[HSE] 4H-carborundum, point defect Tc_Si, in its lowest form at each charge (remark: not checked against measurements): transition level above the valence band top at a hydrostatic volume change of -1.5% (+1/0) = 1.636 eV, transition level above the valence band top at a hydrostatic volume change of +1.5% (+1/0) = 1.595 eV, transition level above the valence band top at -2% biaxial strain in the (001) plane (+1/0) = 1.597 eV, transition level above the valence band top at +2% biaxial strain in the (001) plane (+1/0) = 1.470 eV, transition level above the valence band top at -1% strain under uniaxial stress along [100] in the most favourable orientation (+1/0) = 1.545 eV, transition level above the valence band top at +1% strain under uniaxial stress along [100] in the most favourable orientation (+1/0) = 1.560 eV
[HSE] alpha-quartz silicon dioxide, Fᵢ-Hᵢ associate, in its lowest form at each charge (remark: the supercell may bias an open shell's anisotropy; not checked against measurements): transition level above the valence band top at a hydrostatic volume change of -1.5% (+1/0) = 0.027 eV, transition level above the valence band top at -2% biaxial strain in the (001) plane (+1/0) = 0.246 eV, transition level above the valence band top at -1% strain under uniaxial stress along [100] in the most favourable orientation (+1/0) = 0.011 eV
[HSE] 2H-aluminium nitride, Ge_Al-Hᵢ associate, in its lowest form at each charge (remark: the pair may not be bound; not checked against measurements): transition level above the valence band top at a hydrostatic volume change of -1.5% (0/-2) = 5.209 eV, transition level above the valence band top at a hydrostatic volume change of +1.5% (0/-2) = 5.012 eV, transition level above the valence band top at -2% biaxial strain in the (001) plane (0/-2) = 5.383 eV, transition level above the valence band top at +2% biaxial strain in the (001) plane (0/-2) = 4.748 eV, transition level above the valence band top at -1% strain under uniaxial stress along [100] in the most favourable orientation (0/-2) = 5.164 eV, transition level above the valence band top at +1% strain under uniaxial stress along [100] in the most favourable orientation (0/-2) = 5.048 eV
[HSE] alpha-Al2O3 [R-3c], C on Al's site next to C on Al's site, in its lowest form at each charge (remark: the supercell may bias an open shell's anisotropy; not checked against measurements): transition level above the valence band top at a hydrostatic volume change of -1.5% (+3/+2) = 0.228 eV, transition level above the valence band top at a hydrostatic volume change of +1.5% (+3/+2) = 0.342 eV, transition level above the valence band top at -2% biaxial strain in the (001) plane (+3/+2) = 0.098 eV, transition level above the valence band top at +2% biaxial strain in the (001) plane (+3/+2) = 0.285 eV, transition level above the valence band top at -1% strain under uniaxial stress along [100] in the most favourable orientation (+3/+2) = 0.240 eV, transition level above the valence band top at +1% strain under uniaxial stress along [100] in the most favourable orientation (+3/+2) = 0.274 eV
[HSE] m-hafnium dioxide, point defect Moᵢ, in its lowest form at each charge (remark: the supercell may bias an open shell's anisotropy; not checked against measurements): transition level above the valence band top at a hydrostatic volume change of -1.5% (+2/+1) = 3.632 eV, transition level above the valence band top at a hydrostatic volume change of +1.5% (+2/+1) = 3.370 eV, transition level above the valence band top at -2% biaxial strain in the (001) plane (+2/+1) = 3.471 eV, transition level above the valence band top at +2% biaxial strain in the (001) plane (+2/+1) = 3.481 eV, transition level above the valence band top at -1% strain under uniaxial stress along [100] (+2/+1) = 3.613 eV, transition level above the valence band top at +1% strain under uniaxial stress along [100] (+2/+1) = 3.363 eV
[HSE] MgO [Fm-3m], B on Mg's site next to a vacancy of O, in its lowest form at each charge (remark: the supercell may bias an open shell's anisotropy; not checked against measurements): transition level above the valence band top at a hydrostatic volume change of -1.5% (+3/+2) = 2.691 eV, transition level above the valence band top at a hydrostatic volume change of +1.5% (+3/+2) = 2.820 eV, transition level above the valence band top at -2% biaxial strain in the (001) plane in the most favourable orientation (+3/+2) = 2.623 eV, transition level above the valence band top at +2% biaxial strain in the (001) plane in the most favourable orientation (+3/+2) = 2.907 eV, transition level above the valence band top at -1% strain under uniaxial stress along [110] in the most favourable orientation (+3/+2) = 2.703 eV, transition level above the valence band top at +1% strain under uniaxial stress along [110] in the most favourable orientation (+3/+2) = 2.754 eV
[HSE] wurtzite gallium(III) nitride [P6₃mc, #186], point defect Fe_Ga, in its lowest form at each charge (remark: not checked against measurements): transition level above the valence band top at a hydrostatic volume change of -1.5% (0/-1) = 2.776 eV, transition level above the valence band top at a hydrostatic volume change of +1.5% (0/-1) = 2.695 eV, transition level above the valence band top at -2% biaxial strain in the (001) plane (0/-1) = 2.747 eV, transition level above the valence band top at +2% biaxial strain in the (001) plane (0/-1) = 2.568 eV, transition level above the valence band top at -1% strain under uniaxial stress along [100] in the most favourable orientation (0/-1) = 2.694 eV, transition level above the valence band top at +1% strain under uniaxial stress along [100] in the most favourable orientation (0/-1) = 2.691 eV
[HSE] diamond cubic elemental silicon [Fd3̄m, #227], N_Si-Zn_Si associate, in its lowest form at each charge: transition level above the valence band top at a hydrostatic volume change of -1.5% (0/-1) = 0.275 eV, transition level above the valence band top at -2% biaxial strain in the (001) plane in the most favourable orientation (0/-1) = 0.289 eV, transition level above the valence band top at -1% strain under uniaxial stress along [110] in the most favourable orientation (0/-1) = 0.252 eV, transition level above the valence band top at +1% strain under uniaxial stress along [110] in the most favourable orientation (0/-1) = 0.219 eV
[HSE] beta-trisilicon tetranitride, O_N-Si_N associate, in its lowest form at each charge (remark: the supercell may bias an open shell's anisotropy; not checked against measurements): transition level above the valence band top at a hydrostatic volume change of -1.5% (-1/-2) = 4.305 eV, transition level above the valence band top at a hydrostatic volume change of +1.5% (-1/-2) = 4.319 eV, transition level above the valence band top at -1% strain under uniaxial stress along [100] in the most favourable orientation (-1/-2) = 4.404 eV, transition level above the valence band top at +1% strain under uniaxial stress along [100] in the most favourable orientation (-1/-2) = 4.252 eV
[HSE] beta-Ga2O3 [C2/m], Be on Ga's site, in its lowest form at each charge (remark: the supercell may bias an open shell's anisotropy; not checked against measurements): transition level above the valence band top at a hydrostatic volume change of -1.5% (0/-1) = 1.192 eV, transition level above the valence band top at a hydrostatic volume change of +1.5% (0/-1) = 1.216 eV, transition level above the valence band top at -2% biaxial strain in the (001) plane (0/-1) = 1.271 eV, transition level above the valence band top at +2% biaxial strain in the (001) plane (0/-1) = 1.047 eV, transition level above the valence band top at -1% strain under uniaxial stress along [100] (0/-1) = 1.219 eV, transition level above the valence band top at +1% strain under uniaxial stress along [100] (0/-1) = 1.184 eV
[HSE] monoclinic ordered Hf₀.₅Zr₀.₅O₂ [Pc, #7], Al_Zr-N_O associate, an ordered alloy, in its lowest form at each charge (remark: the supercell may bias an open shell's anisotropy; not checked against measurements): transition level above the valence band top at a hydrostatic volume change of -1.5% (+1/-1) = 2.407 eV, transition level above the valence band top at a hydrostatic volume change of +1.5% (+1/-1) = 2.454 eV, transition level above the valence band top at -2% biaxial strain in the (001) plane (+1/-1) = 2.376 eV, transition level above the valence band top at +2% biaxial strain in the (001) plane (+1/-1) = 2.474 eV, transition level above the valence band top at -1% strain under uniaxial stress along [100] (+1/-1) = 2.425 eV, transition level above the valence band top at +1% strain under uniaxial stress along [100] (+1/-1) = 2.430 eV
[HSE] monoclinic indium gallium zinc oxide [P2/m, #10], W_In-Zn_Ga associate, with its cations ordered, in its lowest form at each charge (remark: the supercell may bias an open shell's anisotropy; not checked against measurements): transition level above the valence band top at a hydrostatic volume change of -1.5% (+2/+1) = 2.318 eV, transition level above the valence band top at a hydrostatic volume change of +1.5% (+2/+1) = 2.493 eV, transition level above the valence band top at -2% biaxial strain in the (001) plane (+2/+1) = 2.606 eV, transition level above the valence band top at +2% biaxial strain in the (001) plane (+2/+1) = 2.316 eV, transition level above the valence band top at -1% strain under uniaxial stress along [100] (+2/+1) = 2.403 eV, transition level above the valence band top at +1% strain under uniaxial stress along [100] (+2/+1) = 2.417 eV